First-principles data

With r2SCAN, we obtain for YBiO4 (I4_1/a, #88) a computed Eg (direct) of 1.50 eV and a computed SOC-corrected band gap of 1.46 eV.

With r2SCAN, we obtain for SrAu2Zn5 (Immm, #71) an electronic density of states at the Fermi level N(EF) of 0.38 per eV per atom.

With r2SCAN, we obtain for Rh2InSn2 (Pmmn, #59) an interband imaginary permittivity ε″ at 3 eV of 11 and an interband imaginary permittivity ε″ at 5 eV of 12.

With r²SCAN+U, we obtain for Li2Ni(CO3)2 (P2_1/c, #14) a principal EFG component Vzz at the Li site of 0.118 ×10²¹ V/m², an asymmetry parameter of the electric field gradient at Li of 0.72, a modulus of the lithium nuclear quadrupole coupling e²Qq/h of 0.114 MHz, a highest-frequency Li NQR line of 0.062 MHz, a principal EFG component Vzz at the Ni site of -0.94 ×10²¹ V/m² and an asymmetry parameter of the electric field gradient at Ni of 0.84.

Calculations on LaPd (Pnma, #62) with r2SCAN (remark: metallic, and in good metals electrons carry most of the heat) yield a ratio of bulk to shear moduli (K/G) of 4.04, a longitudinal sound velocity of 3.47 km/s, a sound velocity vT (shear mode) of 1.50 km/s, a mean acoustic wave velocity of 1.69 km/s, a Debye characteristic temperature of 171 K and a minimal lattice thermal conductivity (k_min) of 0.41 W/mK.

With HSE06, we obtain for LaAg3F6 (P21/c) a computed Eg (direct) of 3.19 eV and a computed SOC-corrected band gap of 3.08 eV.

Calculations on Sn-119 Moessbauer spectrometry of K2Bi2SnS6 (C2/m, #12) with r²SCAN+rVV10 yield a δ(Sn) relative to CaSnO3 or SnO2 of 1.06 mm/s, a quadrupole splitting ΔEQ of Sn of 0.42 mm/s, a principal EFG component Vzz at the Sn site of -5.12 ×10²¹ V/m² and an asymmetry parameter of the electric field gradient at Sn of 0.09.

Calculations on Tl2CdF8 (C2/m, #12) with r2SCAN yield an Eg (r2SCAN, no SOC) of 2.36 eV.

Calculations on Mg3Ag4Ga4 (C2/m, #12) with r2SCAN yield a formation energy of -0.11 eV atom⁻¹.

Calculations on NaPuW2O8 (I-4, #82) with r²SCAN+U yield a Pu local moment of 4.48 Bohr magnetons.

Calculations on SrAu3Al2 (Pnma, #62) with r2SCAN yield an average Bader volume of Sr of 20.0 Å³, an average Bader volume of Au of 30.2 Å³ and an average Bader volume of Al of 7.5 Å³.

With r2SCAN, we obtain for Mg4PdBi (C2/c, #15) a Re εr at 633 nm wavelength of -8.0 and an ε2 at 633 nm of 25.

With r²SCAN+U, we obtain for YCo2CmO6 (Pmc2_1, #26) an occupation n_4d per Y atom of 1.1, an Y 4d-band center vs. VBM (occupied states) of -3.58 eV, an occupation n_3d per Co atom of 7.1, a Co 3d-band center vs. VBM (occupied states) of -3.10 eV, a Cm 6d electron count per atom (filled states) of 1.2 and a center of gravity of occupied Cm 6d states relative to the valence band edge Ev of -3.63 eV.

With r²SCAN+rVV10, we obtain for Na3Pu2SbTe6 (C2/m, #12) an E above hull of 2 meV/atom, an E_coh per atom of 3.47 eV atom⁻¹ and a volumetric mass density of 6.23 g/cc.

Calculations on Ca3PtSn3Ge2 (P-62m, #189) with r2SCAN yield a CIE 1976 lightness of 79, an a* (CIELAB colour) of 2, a colour coordinate b* of 2 and a chroma (C*ab) of 3.

Calculations on C22H40N6NiO2 (P-1, #2) with r²SCAN+rVV10 yield a modulus of the oxygen nuclear quadrupole coupling e²Qq/h of 6.63 MHz and a highest-frequency O NQR line of 1.99 MHz.